Simulation summary

Within DFT (r2SCAN), the (210) surface plane of half-Heusler MgCuSb is found to have a surface energy of 0.88 J/m².

Hf3In2N2 in No. 166 was studied in DFT (r2SCAN), where its formation energy equals -1.11 eV per atom.

SnS in No. 204 was studied in r2SCAN+rVV10, where its magnetic moment equals 0.00 μB per atom.

SrCa2Al2N4 in No. 5 was studied in DFT (r2SCAN), where its electronic permittivity by r2SCAN equals 5.10.